formula	case	theory	remark	result
amorphous form of InGaZnO₄	O atom (bonded to 1 In and 2 Ga at 1.81 to 2.18 Å), defect-free, quenched sample 3	r2SCAN with semicore states	such values missed their lab check; a learned potential made the glass	oxygen-17 quadrupolar coupling C_Q 5.52 MHz
amorphous In-Ga-Zn oxide (In:Ga:Zn = 3:1:1)	O atom (bonded to 1 In, 2 Ga and 1 Zn at 1.87 to 2.32 Å), defect-free, quenched sample 4	LAK on r2SCAN geometries	such values missed their lab check; a learned potential made the glass	oxygen-17 quadrupolar coupling C_Q -1.96 MHz
amorphous indium gallium zinc oxide with an atomic ratio of In:Ga:Zn = 1:1:4	O atom (bonded to 1 In, 1 Ga and 2 Zn; to 1 Ga and 2 Zn without the defect; 2.56 Å from the defect) at an O vacancy (charge +2; the missing O was bonded to 1 In, 1 Ga and 1 Zn; nearest metals Ga at 1.9 Å, In at 2.1 Å, Zn at 2.3 Å, Zn at 3.2 Å and Zn at 3.3 Å)	r²SCAN	such values missed their lab check; a learned potential made the glass; includes a lasting rearrangement of the glass	oxygen-17 quadrupolar coupling C_Q 3.76 MHz; asymmetry parameter η of the electric field gradient tensor 0.30
amorphous indium gallium zinc oxide with an atomic ratio of In:Ga:Zn = 1:3:2	O atom (bonded to 1 In and 2 Ga at 1.84 to 2.16 Å), defect-free, quenched sample 4	LAK on r2SCAN geometries	such values missed their lab check; a learned potential made the glass	oxygen-17 quadrupolar coupling C_Q 5.08 MHz
amorphous indium gallium zinc oxide with an atomic ratio of In:Ga:Zn = 4:1:1	O atom (bonded to 2 In and 1 Ga; to 3 In and 1 Ga without the defect; 2.80 Å from the defect) at an O vacancy holding two H (charge 0; as two H on metals; the missing O was bonded to 2 In, 1 Ga and 1 Zn; nearest metals Ga at 2.0 Å, In at 2.4 Å, Zn at 2.4 Å, In at 2.5 Å and In at 3.2 Å)	HSE06 on r2SCAN geometries	such values missed their lab check; a learned potential made the glass	oxygen-17 quadrupolar coupling C_Q 4.97 MHz